When O₆SnSrTi₂ (R3, No. 146) is calculated with MACE-MPA-0 (machine-learned potential) (remark: doubtful: it relaxed to a cell whose proportions differ from the given one's by over 8%; without LO-TO splitting), the maximum zone-center phonon frequency (no LO-TO splitting) is 644 cm^-1.

When HfMoW2Si4 (Pmmm) is calculated with PET-OMat-S (machine-learned potential) (remark: without LO-TO splitting), the maximum zone-center phonon frequency (no LO-TO splitting) is 393 cm^-1.

When AuBa₄Bi₂Cu (P4/mmm, No. 123) is calculated with PET-OMat-S (machine-learned potential) (remark: without LO-TO splitting), the maximum zone-center phonon frequency (no LO-TO splitting) is 101 cm^-1.

When Hg2Mg3S4Se (I-4m2) is calculated with PET-MAD-S 1.6 (machine-learned potential) (remark: without LO-TO splitting), the maximum zone-center phonon frequency (no LO-TO splitting) is 368 cm^-1.

When AgCa₂Ni₄P₃ (P4̄m2, No. 115) is calculated with PET-OMat-S (machine-learned potential) (remark: without LO-TO splitting), the maximum zone-center phonon frequency (no LO-TO splitting) is 371 cm^-1.

When Al₅LaPd (P4/mmm, No. 123) is calculated with PET-OMat-S (machine-learned potential) (remark: without LO-TO splitting), the maximum zone-center phonon frequency (no LO-TO splitting) is 315 cm^-1.

When GaB4N3P2 (R3m) is calculated with PET-MAD-S 1.6 (machine-learned potential) (remark: without LO-TO splitting), the maximum zone-center phonon frequency (no LO-TO splitting) is 1138 cm^-1.

We ran DFT (PBEsol) on CsCl-type MoTa (remark: without LO-TO splitting) and found that its maximum zone-center phonon frequency (no LO-TO splitting) is 229 cm^-1.